Computed values

## Fe3Pt2PdNi2 in Pmmm
SevenNet-0 (machine-learned potential) results
remark: doubtful: it relaxed to a cell whose proportions differ from the given one's by over 8%
bulk modulus: 115 GPa

## TiSnPtS6 in P3m1, -1.6% biaxial strain in the (0001) plane
rev-vdW-DF2 results
volume: 20.1 Å³/atom

## C2H6Cl5SeTa in Cmc2_1, at 1 GPa
rev-vdW-DF2 results
remark: doubtful
mean electron mass: 4.07 m_e

## TlAg2BiCl6 in R-3
GGA-PBEsol results
energy of formation: -0.79 eV/atom

## Fe2MnNi4 in Imm2
HSE06 hybrid DFT results
remark: doubtful: it includes the strain energy of another functional's geometry
energy of formation: 0.06 eV/atom

## ordered Mg0.5Hg0.5Te in Pmn2_1
GGA-PBEsol results
mean electron mass: 0.07 m_e

## C10H6Cl2N2S2 in P-1, at 2 GPa
optB88-vdW results
hole mass (harmonic mean over directions): 4.925 m_e

## FeSnPb2O6 in R-3, R-3 order with 0% unlike pairs
r2SCAN+rVV10 results
density: 7.336 g/cm³
mean distance to the nearest neighbour: 2.046 Å
lattice constant a: 5.275 Å
lattice constant c: 38.60 Å

## petzite (Ag3AuTe2)
GGA-PBEsol results
energy of formation: -0.03 eV/atom

## FeNi9Zn2 in P4/mmm, -3% biaxial strain in the (001) plane
GGA-PBEsol results
strain normal to the (001) plane: 3.606 %

## Hf2Co3Si in P6_3/mmc
optB86b-vdW results
density of states within about 0.4 eV of the Fermi level: 0.820 states/eV per atom

## Fe3MnNi12 in P4/mmm
HISS results
density of states within about 0.4 eV of the Fermi level: 0.123 states/eV per atom
spin polarisation near the Fermi level: 33.33 %
largest spin moment on one atom: 4.064 μB

## C3H6N8 in P-1, -1% biaxial strain in the (001) plane
r2SCAN+D4 results
energy relative to the unstrained cell: 0.227 meV/atom
mean in-plane stress, positive in tension: -0.455 GPa

## ZnPbO3 in R32
r2SCAN meta-GGA results
bulk modulus: 152 GPa

## Hf2TiVO8 in C2/m
GGA-PBEsol results
energy of formation: -3.15 eV/atom

## Ti5N4 in I4/m
GGA-PBEsol results
density of states within about 0.2 eV of the Fermi level: 0.541 states/eV per atom

## C4H12F4O2S2Sn2 in P-1, at 6 GPa
DFT-LDA results
calculated smallest direct gap: 3.599 eV

## CuNiAl12 in R-3, -1% uniaxial strain along [11-20]
r2SCAN meta-GGA results
volume: 14.9 Å³/atom

## AsS2 in P-3m1
r2SCAN+rVV10 results
density of states within about 0.2 eV of the Fermi level: 0.438 states/eV per atom
mean Fermi velocity: 5.022 10⁵ m/s

## AgAuSrO2 in C2/c
DFT-LDA results
calculated band gap: 1.31 eV

## Ca3Ag2Ga in P4/mmm
HSE06 hybrid DFT results
volume: 25.9 Å³/atom

## Ni6Ga2In in C2/m
HSE06 hybrid DFT results
calculated band gap: 0.00 eV

## C11H7AuIN in P-1, at 2 GPa
HSE06+D3(BJ) results
calculated band gap: 3.17 eV

## TaSi3C4 in Amm2
SevenNet-0 (machine-learned potential) results
shear modulus (Hill average): 82.36 GPa
Young's modulus (Hill average): 215.3 GPa
Poisson's ratio (Hill average): 0.307
longitudinal speed of sound in a polycrystal: 7.184 km/s
transverse speed of sound in a polycrystal: 3.793 km/s
elastic Debye temperature: 561.6 K